DFT results

ZrNi2B2 [I4/mmm] was studied in rVV10, where its formation energy per atom equals -0.6 eV/atom.